Relaxed structures from a DFT study of an adlayer of CN on Al-terminated NiAl(100)

They can include metastable forms and reference structures, such as a clean host or a free molecule. Learned potentials proposed many of the starting structures, and made any amorphous part.

A slab (Al48C13N13Ni36), relaxed in rev-vdW-DF2 with the first 48 atoms held:
110
Lattice="10.3862 0 0 -3.9947 9.5872 0 0 0 25" pbc="T T F"
Al 1.997 0.4 6
Al 5.992 1.198 6
Al -0.399 1.997 6
Al 3.595 2.796 6
Al 7.59 3.595 6
Al 1.198 4.394 6
Al 5.193 5.193 6
Al -1.198 5.992 6
Al 2.796 6.791 6
Al 6.791 7.59 6
Al 0.399 8.389 6
Al 4.394 9.188 6
Ni 0 0 7.44
Ni 3.995 0.799 7.44
Ni 7.989 1.598 7.44
Ni 1.598 2.397 7.44
Ni 5.593 3.196 7.44
Ni -0.799 3.995 7.44
Ni 3.196 4.794 7.44
Ni 7.19 5.593 7.44
Ni 0.799 6.392 7.44
Ni 4.794 7.19 7.44
Ni -1.598 7.989 7.44
Ni 2.397 8.788 7.44
Al 1.997 0.4 8.881
Al 5.992 1.198 8.881
Al -0.399 1.997 8.881
Al 3.595 2.796 8.881
Al 7.59 3.595 8.881
Al 1.198 4.394 8.881
Al 5.193 5.193 8.881
Al -1.198 5.992 8.881
Al 2.796 6.791 8.881
Al 6.791 7.59 8.881
Al 0.399 8.389 8.881
Al 4.394 9.188 8.881
Ni 0 0 10.321
Ni 3.995 0.799 10.321
Ni 7.989 1.598 10.321
Ni 1.598 2.397 10.321
Ni 5.593 3.196 10.321
Ni -0.799 3.995 10.321
Ni 3.196 4.794 10.321
Ni 7.19 5.593 10.321
Ni 0.799 6.392 10.321
Ni 4.794 7.19 10.321
Ni -1.598 7.989 10.321
Ni 2.397 8.788 10.321
Al 5.985 1.181 11.745
Al 7.59 3.579 11.682
Al 5.164 5.157 11.738
Al -1.225 5.99 11.7
Al 2.794 6.823 11.686
Al 0.396 8.442 11.718
Al 4.427 9.182 11.722
Al -0.334 1.991 11.76
Al 1.19 4.335 11.752
Al 6.792 7.59 11.819
Al 2.079 0.476 11.884
Al 3.513 2.789 11.871
Ni 0.79 6.383 13.038
Ni 5.647 3.15 13.137
Ni -0.85 3.973 13.094
Ni 3.09 4.929 13.117
Ni 7.139 5.513 13.126
Ni 4.755 7.119 13.107
Ni -1.523 7.938 13.11
Ni 0.036 0.039 13.203
Ni 8.045 1.597 13.2
Ni 2.466 8.826 13.195
Ni 4.129 1.092 13.662
Ni 1.754 1.895 14.158
Al 0.529 8.294 14.419
Al 7.596 3.631 14.533
Al -1.282 5.996 14.498
Al 2.798 6.795 14.537
Al 4.492 9.066 14.529
Al 1.018 4.456 14.606
Al -0.543 2.067 14.696
C 4.687 2.608 14.695
Al 5.04 5.064 14.661
C 0.909 0.201 14.807
Al 6.281 1.1 14.756
Al 2.984 0.42 15.617
N 4.334 3.454 15.61
N -2.645 9.024 15.751
N -0.132 5.433 15.865
N 5.672 6.023 16.14
Al 2.638 3.079 16.334
N 0.209 8.573 16.296
C 7.54 3.877 16.469
C 2.855 6.923 16.483
C 4.821 9.16 16.517
C 6.349 1.132 16.706
C -0.482 2.244 16.651
C 6.285 6.735 16.823
C -0.082 5.568 17.24
N 2.67 1.447 17.444
Al -3.133 8.381 17.468
C 0.498 8.517 17.468
N 5.462 9.067 17.494
N 7.538 4.176 17.596
N 2.931 7.061 17.64
N 1.984 4.232 17.675
N -0.262 2.309 17.795
C 1.013 4.893 17.784
C 1.99 0.581 17.912
N 6.281 1.148 17.87
C -1.026 6.362 17.888
N -1.843 7.158 18.184

A slab (Al48C13N13Ni36), relaxed in rev-vdW-DF2 with the first 48 atoms held:
110
Lattice="10.3862 0 0 -3.9947 9.5872 0 0 0 25" pbc="T T F"
Al 1.997 0.4 6
Al 5.992 1.198 6
Al -0.399 1.997 6
Al 3.595 2.796 6
Al 7.59 3.595 6
Al 1.198 4.394 6
Al 5.193 5.193 6
Al -1.198 5.992 6
Al 2.796 6.791 6
Al 6.791 7.59 6
Al 0.399 8.389 6
Al 4.394 9.188 6
Ni 0 0 7.44
Ni 3.995 0.799 7.44
Ni 7.989 1.598 7.44
Ni 1.598 2.397 7.44
Ni 5.593 3.196 7.44
Ni -0.799 3.995 7.44
Ni 3.196 4.794 7.44
Ni 7.19 5.593 7.44
Ni 0.799 6.392 7.44
Ni 4.794 7.19 7.44
Ni -1.598 7.989 7.44
Ni 2.397 8.788 7.44
Al 1.997 0.4 8.881
Al 5.992 1.198 8.881
Al -0.399 1.997 8.881
Al 3.595 2.796 8.881
Al 7.59 3.595 8.881
Al 1.198 4.394 8.881
Al 5.193 5.193 8.881
Al -1.198 5.992 8.881
Al 2.796 6.791 8.881
Al 6.791 7.59 8.881
Al 0.399 8.389 8.881
Al 4.394 9.188 8.881
Ni 0 0 10.321
Ni 3.995 0.799 10.321
Ni 7.989 1.598 10.321
Ni 1.598 2.397 10.321
Ni 5.593 3.196 10.321
Ni -0.799 3.995 10.321
Ni 3.196 4.794 10.321
Ni 7.19 5.593 10.321
Ni 0.799 6.392 10.321
Ni 4.794 7.19 10.321
Ni -1.598 7.989 10.321
Ni 2.397 8.788 10.321
Al 6.041 1.18 11.695
Al -0.322 1.995 11.747
Al 3.537 2.819 11.679
Al 7.669 3.599 11.695
Al 1.17 4.373 11.716
Al 5.208 5.166 11.726
Al 2.775 6.822 11.705
Al 4.36 9.164 11.715
Al -1.233 6.048 11.785
Al 6.799 7.566 11.806
Al 0.304 8.396 11.761
Al 2.011 0.403 11.934
Ni 3.084 4.868 13.089
Ni 6.253 9.566 13.117
Ni 4.135 1.133 13.24
Ni 8.145 1.64 13.201
Ni 5.848 3.111 13.166
Ni -0.745 4.002 13.24
Ni 7.163 5.473 13.186
Ni 0.8 6.352 13.207
Ni 4.783 7.086 13.156
Ni 2.159 8.781 13.19
C 4.022 2.993 13.735
Ni -2.204 8.014 13.794
Al 4.338 9.117 14.416
Ni 2.013 0.721 14.475
Al -1.255 5.986 14.54
Al 2.774 6.861 14.467
Al 6.177 1.143 14.561
Al -0.101 1.935 14.585
Al 7.716 3.559 14.644
Al 1.205 4.381 14.576
Al 5.162 5.097 14.63
Al 0.106 8.611 14.605
N 3.581 3.788 14.742
C -2.502 8.843 15.497
Al 2.794 2.459 16.051
C 5.435 1.827 16.271
N 2.595 6.62 16.346
N 3.997 9.14 16.261
C 5.476 5.955 16.433
N 1.449 4.06 16.467
C -1.267 5.905 16.511
N 0.215 8.545 16.483
C -0.311 1.606 16.566
C 7.701 3.43 16.604
N -2.737 8.543 16.684
N 4.648 2.522 16.797
C 1.923 7.25 17.084
N 5.723 6.757 17.247
C 4.143 8.966 17.418
C 0.835 8.007 17.539
N -0.229 0.981 17.557
N -1.293 6.31 17.609
C 1.389 4.133 17.66
C 2.58 1.466 17.811
N 7.678 3.303 17.765
Al 6.104 8.612 17.822
Al -1.068 8.248 17.972
N 2.859 0.526 18.448
C -2.509 8.055 19.497
N 6.726 8.26 19.587

A slab (Al48C13N13Ni36), relaxed in rev-vdW-DF2 with the first 48 atoms held:
110
Lattice="10.3862 0 0 -3.9947 9.5872 0 0 0 25" pbc="T T F"
Al 1.997 0.4 6
Al 5.992 1.198 6
Al -0.399 1.997 6
Al 3.595 2.796 6
Al 7.59 3.595 6
Al 1.198 4.394 6
Al 5.193 5.193 6
Al -1.198 5.992 6
Al 2.796 6.791 6
Al 6.791 7.59 6
Al 0.399 8.389 6
Al 4.394 9.188 6
Ni 0 0 7.44
Ni 3.995 0.799 7.44
Ni 7.989 1.598 7.44
Ni 1.598 2.397 7.44
Ni 5.593 3.196 7.44
Ni -0.799 3.995 7.44
Ni 3.196 4.794 7.44
Ni 7.19 5.593 7.44
Ni 0.799 6.392 7.44
Ni 4.794 7.19 7.44
Ni -1.598 7.989 7.44
Ni 2.397 8.788 7.44
Al 1.997 0.4 8.881
Al 5.992 1.198 8.881
Al -0.399 1.997 8.881
Al 3.595 2.796 8.881
Al 7.59 3.595 8.881
Al 1.198 4.394 8.881
Al 5.193 5.193 8.881
Al -1.198 5.992 8.881
Al 2.796 6.791 8.881
Al 6.791 7.59 8.881
Al 0.399 8.389 8.881
Al 4.394 9.188 8.881
Ni 0 0 10.321
Ni 3.995 0.799 10.321
Ni 7.989 1.598 10.321
Ni 1.598 2.397 10.321
Ni 5.593 3.196 10.321
Ni -0.799 3.995 10.321
Ni 3.196 4.794 10.321
Ni 7.19 5.593 10.321
Ni 0.799 6.392 10.321
Ni 4.794 7.19 10.321
Ni -1.598 7.989 10.321
Ni 2.397 8.788 10.321
Al 6.001 1.172 11.717
Al -0.453 1.931 11.738
Al 7.6 3.592 11.697
Al 1.185 4.406 11.737
Al 0.421 8.418 11.715
Al 1.998 0.468 11.751
Al 3.571 2.75 11.822
Al 5.16 5.242 11.771
Al -1.206 6.004 11.751
Al 2.853 6.776 11.771
Al 6.766 7.546 11.793
Al 4.441 9.185 11.824
Ni 5.651 3.195 13.013
Ni -1.592 8.102 12.999
Ni 1.381 2.473 13.139
Ni -0.844 3.918 13.053
Ni 0.857 6.393 13.115
Ni 7.211 5.475 13.21
Ni 2.472 8.806 13.212
Ni -3.843 9.482 13.309
Ni 7.824 1.709 13.377
Ni 3.008 4.61 13.389
Ni 4.983 7.381 13.622
Ni 3.23 0.997 13.863
C 4.033 2.761 14.146
Al 0.417 8.491 14.416
Al 5.664 1.296 14.51
Al 5.233 5.115 14.527
Al -1.237 6.296 14.528
Al 2.813 6.796 14.55
Al -0.424 1.898 14.555
Al 0.787 4.461 14.812
C 5.958 8.518 14.87
Al 4.097 9.415 14.889
Al 7.945 3.854 14.969
N 3.96 3.734 15.103
Al -2.013 8.923 15.399
N -0.618 7.704 15.84
N -0.913 4.951 15.856
N 6.74 8.125 15.882
C 5.558 0.927 16.44
N 2.477 7.16 16.412
C 2.374 0.956 16.503
C -0.456 1.945 16.518
Al 2.727 3.803 16.618
C 7.058 3.582 16.704
C 1.354 6.985 16.813
C 0.008 6.953 16.879
C 4.168 9.176 16.943
N 2.66 1.97 17.014
C -0.682 5.61 17.169
Al 6.003 7.455 17.431
N 5.399 0.47 17.505
C 4.116 5.068 17.458
N 4.904 5.925 17.505
N -0.523 1.959 17.684
N 6.708 3.568 17.818
C -1.916 6.05 17.85
N 1.33 4.344 17.866
N 4.73 8.727 17.881
C 0.276 4.851 18.045
N 7.555 6.687 18.194

A slab (Al48C13N13Ni36), relaxed in rev-vdW-DF2 with the first 48 atoms held:
110
Lattice="10.3862 0 0 -3.9947 9.5872 0 0 0 25" pbc="T T F"
Al 1.997 0.4 6
Al 5.992 1.198 6
Al -0.399 1.997 6
Al 3.595 2.796 6
Al 7.59 3.595 6
Al 1.198 4.394 6
Al 5.193 5.193 6
Al -1.198 5.992 6
Al 2.796 6.791 6
Al 6.791 7.59 6
Al 0.399 8.389 6
Al 4.394 9.188 6
Ni 0 0 7.44
Ni 3.995 0.799 7.44
Ni 7.989 1.598 7.44
Ni 1.598 2.397 7.44
Ni 5.593 3.196 7.44
Ni -0.799 3.995 7.44
Ni 3.196 4.794 7.44
Ni 7.19 5.593 7.44
Ni 0.799 6.392 7.44
Ni 4.794 7.19 7.44
Ni -1.598 7.989 7.44
Ni 2.397 8.788 7.44
Al 1.997 0.4 8.881
Al 5.992 1.198 8.881
Al -0.399 1.997 8.881
Al 3.595 2.796 8.881
Al 7.59 3.595 8.881
Al 1.198 4.394 8.881
Al 5.193 5.193 8.881
Al -1.198 5.992 8.881
Al 2.796 6.791 8.881
Al 6.791 7.59 8.881
Al 0.399 8.389 8.881
Al 4.394 9.188 8.881
Ni 0 0 10.321
Ni 3.995 0.799 10.321
Ni 7.989 1.598 10.321
Ni 1.598 2.397 10.321
Ni 5.593 3.196 10.321
Ni -0.799 3.995 10.321
Ni 3.196 4.794 10.321
Ni 7.19 5.593 10.321
Ni 0.799 6.392 10.321
Ni 4.794 7.19 10.321
Ni -1.598 7.989 10.321
Ni 2.397 8.788 10.321
Al 2.029 0.381 11.713
Al -0.418 1.959 11.663
Al 7.535 3.547 11.701
Al 2.846 6.875 11.703
Al 4.379 9.148 11.737
Al 5.968 1.199 11.766
Al 3.574 2.835 11.79
Al 1.169 4.403 11.808
Al 5.208 5.199 11.787
Al -1.173 5.972 11.762
Al 6.886 7.562 11.79
Al 0.353 8.47 11.767
Ni -0.909 3.83 13.018
Ni 3.146 4.974 13.031
Ni 10.33 0 13.079
Ni 1.524 2.309 13.083
Ni 0.895 6.588 13.056
Ni 7.213 5.432 13.15
Ni 7.988 1.505 13.274
Ni 5.567 3.159 13.274
Ni 2.381 8.895 13.297
Ni 4.008 1.053 13.462
Ni 5.242 7.081 13.546
Ni -1.606 7.403 13.684
C 6.82 7.983 14.175
Al 1.952 0.309 14.447
Al -0.355 2.011 14.528
Al 2.862 6.818 14.535
Al 7.645 3.558 14.564
Al -0.506 5.477 14.603
Al 0.399 8.433 14.563
Al 4.442 9.121 14.602
C 4.511 2.4 14.79
Al 2.032 3.854 14.85
Al 4.774 4.762 14.78
Al 6.124 1.169 14.882
N -2.688 8.208 15.212
N 3.719 3.162 15.676
N 0.733 4.837 15.859
C 5.789 5.559 16.27
N 3.101 6.632 16.364
C -0.033 2.025 16.452
C 7.868 3.64 16.506
C 0.699 8.435 16.497
C 5.062 8.998 16.507
C 5.988 1.498 16.911
N 6.464 6.226 16.948
Al -2.818 7.765 17.079
C 0.617 5.053 17.235
N 5.857 8.702 17.311
Al 3.636 2.563 17.473
C 3.298 6.642 17.532
N 0.162 2.088 17.601
C -0.444 5.866 17.641
N 0.972 8.452 17.631
N 2.725 0.92 17.707
N 8.019 3.693 17.662
N -1.361 6.601 17.66
C -1.812 9.48 17.664
N 5.38 2.009 17.788
C 1.6 4.441 17.993
N 2.557 3.817 18.302
